Calculated properties

Y2NiCu [Amm2] by HSE06 -> DOS within ~0.2 eV of E<sub>F</sub> 0.504 states/eV per atom, average v<sub>F</sub> 4.668 10⁵ m/s
Zn2LaPtGa [I4mm] by rVV10 -> DOS within ~0.2 eV of E<sub>F</sub> 0.648 states/eV per atom
BaMoN<sub>2</sub> [No. 129], on the lattice of BaSnN2 by r²SCAN -> DOS within ~0.2 eV of E<sub>F</sub> 0.991 states/eV per atom
B<sub>2</sub>Ru<sub>3</sub>Sc [No. 191] by r2SCAN+SOC -> DOS within ~0.2 eV of E<sub>F</sub> 0.596 states/eV per atom
Pt<sub>2</sub>SrZn<sub>3</sub> [No. 191] by MS-PBEl -> DOS within ~0.2 eV of E<sub>F</sub> 0.340 states/eV per atom
AlCuNi<sub>2</sub> [No. 139], +0.5% biaxial strain in the (001) plane by mBEEF -> DOS within ~0.2 eV of E<sub>F</sub> 0.300 states/eV per atom, average v<sub>F</sub> 7.195 10⁵ m/s, strain energy 0.362 meV/atom, mean in-plane normal stress in the tension-positive convention 0.882 GPa
La<sub>2</sub>Ni<sub>2</sub>Sn [No. 71] by optB88-vdW -> DOS within ~0.2 eV of E<sub>F</sub> 0.615 states/eV per atom
ThSi2-type Si<sub>2</sub>Y, +1.5% biaxial strain in the (001) plane, other dimensions held by HSE06 -> DOS within ~0.2 eV of E<sub>F</sub> 0.307 states/eV per atom, strain energy 5.706 meV/atom, mean in-plane normal stress in the tension-positive convention 2.744 GPa
NbRhCo4 [F-43m] by HSE06 -> DOS within ~0.2 eV of E<sub>F</sub> 0.478 states/eV per atom, degree of spin polarisation around E<sub>F</sub> -47.38 %, maximum spin magnetic moment on a single atom 2.104 μ_B
CSSc<sub>2</sub> [No. 166] by PBEsol -> DOS within ~0.2 eV of E<sub>F</sub> 0.076 states/eV per atom, direction-averaged Drude plasma frequency 1.830 eV, intraband plasma frequency ω<sub>p</sub> (E ∥ ab) 1.923 eV, direction-averaged ρλ 78.12 10⁻¹⁶ Ω m², in-plane ρ<sub>0</sub> × λ (⊥ c) 71.64 10⁻¹⁶ Ω m²
antiperovskite Cr<sub>3</sub>NPt by optB88-vdW (remark: not the ground state; doubtful) -> DOS within ~0.2 eV of E<sub>F</sub> 1.516 states/eV per atom
A15 Mo<sub>3</sub>Si [No. 223], on the lattice of Mo3Al by LDA (remark: doubtful) -> DOS within ~0.2 eV of E<sub>F</sub> 0.423 states/eV per atom
Hf<sub>2</sub>N<sub>3</sub>W [No. 71] by SCAN -> DOS within ~0.2 eV of E<sub>F</sub> 0.303 states/eV per atom
Al<sub>3</sub>Ca<sub>2</sub> [No. 43] by optB88-vdW -> DOS within ~0.2 eV of E<sub>F</sub> 0.478 states/eV per atom
CaGeN [No. 129], +2% uniaxial strain along [001] by r²SCAN -> DOS within ~0.2 eV of E<sub>F</sub> 0.166 states/eV per atom, strain energy 5.108 meV/atom, uniaxial stress σ (positive in tension) 4.979 GPa
AgCu<sub>2</sub>Sn [No. 99] by r²SCAN -> DOS within ~0.2 eV of E<sub>F</sub> 0.261 states/eV per atom, average v<sub>F</sub> 9.558 10⁵ m/s
Au<sub>3</sub>Zr<sub>2</sub> [No. 129] by LDA (VWN) -> DOS within ~0.2 eV of E<sub>F</sub> 0.476 states/eV per atom
Nb<sub>3</sub>Ru [No. 223] by WC+SOC -> DOS within ~0.2 eV of E<sub>F</sub> 0.737 states/eV per atom
Pd<sub>4</sub>Ti [No. 87], on the lattice of CrPd4 by AM05 -> DOS within ~0.2 eV of E<sub>F</sub> 1.030 states/eV per atom
MgTi<sub>2</sub>Zr [No. 99] by r²SCAN -> DOS within ~0.2 eV of E<sub>F</sub> 0.787 states/eV per atom, direction-averaged Drude plasma frequency 2.672 eV, intraband plasma frequency ω<sub>p</sub> (E ∥ ab) 2.775 eV, intraband plasma frequency ω<sub>p</sub> (E ∥ c) 2.455 eV, direction-averaged ρλ 20.70 10⁻¹⁶ Ω m², in-plane ρ<sub>0</sub> × λ (⊥ c) 19.03 10⁻¹⁶ Ω m²
BaCu<sub>2</sub>Si [No. 194] by PBEsol -> DOS within ~0.2 eV of E<sub>F</sub> 0.401 states/eV per atom, modulus of rigidity (Hill average) 27.74 GPa, Hill Young's modulus E<sub>H</sub> 72.90 GPa, elastic modulus C<sub>11</sub> 153.1 GPa, elastic modulus C<sub>12</sub> 56.77 GPa, elastic modulus C<sub>13</sub> 22.57 GPa
Ca<sub>2</sub>RhZn<sub>3</sub> [No. 166] by TPSS -> DOS within ~0.2 eV of E<sub>F</sub> 0.624 states/eV per atom
W2TaAl [P42/mmc] by TM (remark: doubtful) -> DOS within ~0.2 eV of E<sub>F</sub> 0.383 states/eV per atom
AgAu<sub>3</sub>La<sub>2</sub> [No. 25] by vdW-DF-C09 -> DOS within ~0.2 eV of E<sub>F</sub> 0.769 states/eV per atom